At the DD-PBE0 on HSE06 geometries level, tungsten incorporated on the hafnium sublattice in ferroelectric orthorhombic HfO₂ (charge 0, spin 1, about C1 symmetry, nucleus: Hf with 7 O at 2.03 to 2.27 Å, 3.39 Å from the atom with the most spin) (remark: the electron may be partly the host's own) shows a Voronoi atomic spin population ρ of 0.005 electrons. At the r2SCAN on HSE06 geometries level, an interstitial manganese atom in zinc blende SiGe (space group F-43m) (an ordered alloy, charge 0, spin 3/2, about C3v symmetry, nucleus: Si with 4 Ge at 2.38 to 2.40 Å, 4.64 Å from the atom with the most spin, mean of 3 alike) (remark: the ground state is unsure) shows a Voronoi atomic spin population ρ of 0.000 electrons. At the DD-PBE0 on HSE06 geometries level, a defect pair of silicon incorporated on the hafnium sublattice and lanthanum incorporated on the zirconium sublattice in HfZrO₄ (space group Pc) (polar orthorhombic phase, Hf and Zr in alternate (001) planes, charge 0, spin 1/2, about C1 symmetry, nucleus: Si with 4 O at 1.66 to 1.70 Å, part of the defect, 2.81 Å from the atom with the most spin) (remark: a lower, rearranged state exists) shows a Voronoi atomic spin population ρ of -0.002 electrons. According to PBEsol on HSE06 geometries, a vacancy of O next to a vacancy of Si in ZrSiO4 (space group I41/amd) (charge -3, spin 1/2, about Cs symmetry, nucleus: Si with 4 O at 1.63 to 1.64 Å, 2.93 Å from the atom with the most spin) has a Voronoi atomic spin population ρ of 0.007 electrons. According to PBEsol on HSE06 geometries, a defect pair of zirconium incorporated on the aluminum sublattice and zirconium incorporated on the aluminum sublattice in corundum (Al₂O₃) (charge +1, spin 1/2, about D3 symmetry, nucleus: Zr with 6 O at 2.02 to 2.16 Å, part of the defect and with the most spin, mean of 2 alike) has a Voronoi atomic spin population ρ of 0.337 electrons. At the r2SCAN on HSE06 geometries level, a defect pair of yttrium incorporated on the germanium sublattice and phosphorus incorporated on the germanium sublattice in quartz-type GeO₂ (charge +1, spin 1/2, about C1 symmetry, nucleus: P with 4 O at 1.49 to 1.56 Å, part of the defect, 3.65 Å from the atom with the most spin) (remark: a lower, rearranged state exists) shows a Voronoi atomic spin population ρ of 0.000 electrons. At the DD-PBE0 on HSE06 geometries level, B on C's site next to Ge on Si's site in 4H-SiC (space group P63mc) (4H polytype, charge +1, spin 1, on the hexagonal site of Si and the quasi-cubic site of C, about C1 symmetry, nucleus: Si with 3 C at 1.88 to 1.89 Å and 1 B at 1.93 Å, 1.93 Å from the atom with the most spin) (remark: the ground state is unsure) shows a Voronoi atomic spin population ρ of 0.004 electrons. At the r2SCAN on HSE06 geometries level, Al on La's site next to a vacancy of O in hexagonal La2O3 (space group P-3m1) (charge -1, spin 1/2, on the O site with 4 La at a mean 2.39 Å, about Cs symmetry, nucleus: La with 7 O at 2.33 to 2.73 Å, 3.85 Å from the atom with the most spin, mean of 2 alike) shows a Voronoi atomic spin population ρ of 0.007 electrons. According to DD-PBE0 on HSE06 geometries, an interstitial tungsten atom in hexagonal GaN (charge +1, spin 1/2, about Cs symmetry, nucleus: Ga with 4 N at 1.93 to 1.96 Å, 4.01 Å from the atom with the most spin, mean of 2 alike) has a Voronoi atomic spin population ρ of 0.002 electrons. According to HSE06, a defect pair of an interstitial cobalt atom and tin on a lattice site in diamond cubic Si (charge +1, spin 1, about C2v symmetry, nucleus: Si with 4 Si at 2.36 to 2.39 Å and 1 Co at 2.70 Å, 2.7 Å from the atom with the most spin) has a Voronoi atomic spin population ρ of -0.012 electrons, a s-orbital spin population in the atom's PAW sphere of 0.001 electrons, an atomic p spin population ρp (PAW sphere) of -0.008 electrons and a Nd↑ − Nd↓ in the atom's PAW sphere of 0.002 electrons. According to DD-PBE0 on HSE06 geometries, Os on Zr's site in monoclinic ZrO2 (space group P21/c) (charge -1, spin 1/2, about C1 symmetry, nucleus: Zr with 7 O at 2.06 to 2.26 Å, 3.19 Å from the atom with the most spin) has a Voronoi atomic spin population ρ of 0.000 electrons. At the r2SCAN on HSE06 geometries level, a defect pair of antisite silicon on the hafnium sublattice and antisite silicon on the hafnium sublattice in HfSiO₄ (space group I4₁/amd) (charge +1, spin 1/2, about C1 symmetry, nucleus: Si with 4 O at 1.61 to 1.70 Å, 1.7 Å from the atom with the most spin) shows a Voronoi atomic spin population ρ of -0.008 electrons. At the HSE06 level, cobalt incorporated on the tin sublattice in cassiterite (SnO₂) (charge 0, spin 1/2, about D2h symmetry, nucleus: Sn with 6 O at 2.05 to 2.08 Å, 3.15 Å from the atom with the most spin, mean of 2 alike) shows a Voronoi atomic spin population ρ of 0.000 electrons and a Nd↑ − Nd↓ in the atom's PAW sphere of -0.001 electrons. According to PBEsol on HSE06 geometries, tin incorporated on the phosphorus sublattice in zinc blende GaP (space group F-43m) (charge +1, spin 1, about C3v symmetry, nucleus: Ga with 3 P at 2.35 Å and 1 Sn at 2.53 Å, 2.53 Å from the atom with the most spin) (remark: the ground state is unsure) has a Voronoi atomic spin population ρ of 0.006 electrons. At the DD-PBE0 on HSE06 geometries level, Sc on Si's site in Si2N2O (space group Cmc21) (charge 0, spin 1/2, about C1 symmetry, nucleus: Si with 1 O at 1.61 Å and 3 N at 1.71 to 1.75 Å, 1.75 Å from the atom with the most spin) shows a Voronoi atomic spin population ρ of -0.003 electrons. According to PBEsol on HSE06 geometries, a defect pair of an arsenic monovacancy and tin incorporated on the gallium sublattice in zinc blende GaAs (charge +1, spin 1/2, about Cs symmetry, nucleus: Sn with 3 As at 2.71 to 2.73 Å, part of the defect, 3.32 Å from the atom with the most spin) (remark: this charge is never the stable one) has a Voronoi atomic spin population ρ of 0.085 electrons.